Calculated properties

formula	space group	case	theory	remark	result
La4PoTe5	Pmc21	-	r²SCAN+rVV10	-	magnetic moment per atom 0.0 μ_B/atom
AgAuAl2O4	P-6m2	-	DFT-HSE06	-	calculated minimum direct band gap 2.71 eV; calculated band-gap energy (incl. SOC) 1.37 eV
K2Na13	P42/mnm	(221) surface	DFT-r2SCAN	-	γ_surf 0.2 J/m^2
LiAg2GaF6	P21/c	-	G0W0 with the Bethe-Salpeter equation (from r²SCAN)	-	calculated Eg^opt (G0W0+BSE) 4.55 eV; lowest direct exciton energy (G0W0+BSE) 4.55 eV; calculated binding energy of the exciton associated with the optical gap 1.16 eV
MgGa3	I-42d	-	DFT-HSE06	-	calculated band gap Eg 0.0 eV
CsSc3Ir2Sn	I4/mmm	-	DFT-r2SCAN	the magnetic order is undecided	magnetic moment per atom 0.0 μ_B/atom
LaMn3Ti4O12	Im-3	-	r²SCAN+U	the magnetic order is undecided	largest site-resolved magnetic moment 4.17 μB; saturation magnetization 0.85 T; spin polarization ratio at the Fermi energy (absolute value) 99 %; energy of the lowest non-ferromagnetic order relative to the ferromagnetic state 0.0 meV per magnetic atom
Sc2NiRu	Fm-3m	-	DFT-r2SCAN	the magnetic order is undecided	largest site-resolved magnetic moment 0.29 μB; saturation magnetization 0.03 T; spin polarization ratio at the Fermi energy (absolute value) 14 %; energy of the lowest non-ferromagnetic order relative to the ferromagnetic state 2 meV per magnetic atom